DFT results

We ran ωB97M-V//ωB97X-D3(BJ) on gaseous Ir(thd)(CO) (name: carbonyl(2,2,6,6-tetramethyl-3,5-heptanedionato)iridium) and found that its Ir 5d AO contribution to the excess-electron MO (optimized anion) is 59 %, its Ir 6s AO contribution to the excess-electron MO (optimized anion) is 34 % and its RMS radius of the excess-electron orbital in the relaxed anion is 1.5 angstrom.
When gaseous IrCl(PF3) (name: chloro(trifluorophosphine)iridium) is calculated with ωB97M-V//ωB97X-D3(BJ), the Ir 5d AO contribution to the excess-electron MO (optimized anion) is 52 %, the Ir 6s AO contribution to the excess-electron MO (optimized anion) is 43 % and the RMS radius of the excess-electron orbital in the relaxed anion is 1.5 angstrom.
When gaseous Ir(MeCp)(C2H4) (name: (ethylene)(methylcyclopentadienyl)iridium) is calculated with ωB97M-V//ωB97X-D3(BJ), the Ir 5d AO contribution to the excess-electron MO (optimized anion) is 54 %, the C 2p AO contribution to the excess-electron MO (optimized anion) is 33 %, the H 1s AO contribution to the excess-electron MO (optimized anion) is 4 %, the Ir 6s AO contribution to the excess-electron MO (optimized anion) is 4 % and the RMS radius of the excess-electron orbital in the relaxed anion is 1.9 angstrom.
When gaseous Ir(CO)2 (name: dicarbonyliridium) is calculated with ωB97M-V//ωB97X-D3(BJ), the Ir 5d AO contribution to the excess-electron MO (optimized anion) is 76 %, the Ir 6s AO contribution to the excess-electron MO (optimized anion) is 21 % and the RMS radius of the excess-electron orbital in the relaxed anion is 1.4 angstrom.